Computed values

trigonal scandium aluminum gallium nitride ScAl$_{6}$GaN$_{8}$ (P3m1) (+3.6% uniaxial strain along [0001]) was studied in DFT-r2SCAN, where its theoretical band gap equals 2.69 eV.
Y3ScGa2Se6 (Cm) was studied in PET-OMAD-S (machine-learned potential), where its volume equals 23.2 Å³/atom.
Within DFT-HSE06, monoclinic lead tin magnesium telluride PbSnMgTe$_{3}$ (C2) is found to have a median energy of the optical transitions of 2.784 eV.
Within vdW-DF-C09, tetragonal LaBi$_{2}$O$_{4}$Cl (P4/mmm) is found to have a mean electron mass of 0.27 m_e.
tetragonal VPt$_{8}$ intermetallic (I4/mmm) was studied in DFT-r2SCAN, where its volume equals 15.0 Å³/atom.
Within DFT-r2SCAN, Ta3PdSi3 (C2/m) (on the lattice of Zr3PdSi3) is found to have a theoretical band gap of 0.00 eV.
Na2ZnSnSe4 (I-42m) (at 2 GPa) was studied in LMBJ, where its mean electron mass equals 0.57 m_e.
Within DFT-PBEsol, tetragonal IrCoPb$_{2}$ intermetallic (P4/mmm) is found to have a density of states within about 0.2 eV of the Fermi level of 0.852 states/eV per atom, a mean Fermi velocity of 3.074 10⁵ m/s, a spin polarisation near the Fermi level of -31.20 % and a largest spin moment on one atom of 1.253 μB.
rhombohedral nickel cadmium fluoride NiCdF$_{6}$ (R$\bar{3}$) was studied in MN12-SX, where its theoretical smallest direct gap equals 4.364 eV.
tetragonal yttrium titanium tantalum oxide YTiTaO$_{6}$ (P4$_{2}$nm) was studied in DFT-PBEsol, where its hole mass (harmonic mean over directions) equals 2.576 m_e.
Within DFT-PBEsol, orthorhombic SbAl$_{4}$PAs$_{4}$ (Imm2) is found to have a volume of 24.2 Å³/atom.
hexagonal Ti$_{3}$Cu$_{2}$In$_{3}$ intermetallic (P$\bar{6}$2m) was studied in SevenNet-l3i5 (machine-learned potential), where its lowest optical phonon at the zone centre (negative if imaginary) equals 72.31 cm⁻¹.
monoclinic ZrTa$_{3}$Si$_{3}$Ge (Pm) was studied in DFT (LDA), where its density of states within about 0.2 eV of the Fermi level equals 0.548 states/eV per atom.
Hf3C2Sb (P63/mmc) (-0.75% biaxial strain in the (0001) plane) was studied in BEEF-vdW, where its volume equals 15.6 Å³/atom.
Within DFT-r2SCAN, orthorhombic hafnium carbide Hf$_{2}$C$_{3}$ (Cmcm) is found to have a volume of 11.4 Å³/atom.
chalcopyrite CuGaSe$_{2}$ (I$\bar{4}$2d) (+1.6% biaxial strain in the (110) plane, other dimensions held) was studied in DFT-PBEsol, where its energy relative to the unstrained cell equals 5.391 meV/atom and its mean in-plane stress, positive in tension equals 2.468 GPa.